Simulation summary

formula, symmetry, system, theory, remark, result
La₂Pd₂GeAs, "P6̄m2, no. 187", at a pressure of 2 GPa, OFR2, -, density of states within about 0.2 eV of the Fermi energy 0.571 states/eV per atom
HfNbN₂, "P6̄m2, no. 187", (1+1) SL, DFT (PBEsol), -, intrinsic resistivity at 300 K 23.8 μΩ-cm
YZn₂Ga₂, "I4/mmm, no. 139", at a pressure of 3 GPa, SevenNet-l3i5 (machine-learned potential), -, V/N 18.0 Å3/atom
Ni₅AuSn₆, "R3̄, no. 148", -, PET-OMat-S (machine-learned potential), -, lowest optical-branch frequency at the BZ center (negative for an imaginary mode) 67.83 1/cm
Co₂TiSi₂, "I4/mmm, no. 139", -, DFT-LDA, -, E_f -0.72 eV atom⁻¹
Y2Sc6C, Fm-3m, -, DFT (PBEsol), -, volumetric mass density 3.669 g/cm3; average distance from each atom to its closest neighbor 2.500 Å; a-axis lattice constant 9.405 Å; mean distance between the carbon site and the 6 closest atoms 2.263 Å
Cu₇Co, "Fm3̄m, no. 225", constrained to the Rh₇Co lattice, HSE06 hybrid DFT, -, density of states within about 0.2 eV of the Fermi energy 0.260 states/eV per atom; spin polarization near the Fermi level 2.85 %; largest single-site spin moment (m_max) 2.098 Bohr magnetons
Pt₂IrZn, "Cmmm, no. 65", constrained to the Pt₂NiZn lattice, DFT (PBEsol), -, intrinsic resistivity at 300 K 8.0 μΩ-cm
ordered CdS₀.₇₅Te₀.₂₅, "Cm, no. 8", uniaxially strained by -1.5% along [100], HSE06 hybrid DFT, without LO-TO splitting, highest optical phonon frequency at Γ 280 1/cm
In3AlBi4, Pm, -, PET-MAD-S 1.6 (machine-learned potential), -, V/N 36.8 Å3/atom
TiW₂NbC₄, "Pmm2, no. 25", -, MACE-MPA-0 (machine-learned potential), -, V/N 10.6 Å3/atom
Mg3Sc2O6, R3m, -, MACE-MPA-0+D3(BJ) (machine-learned potential), without LO-TO splitting, highest optical phonon frequency at Γ 650 1/cm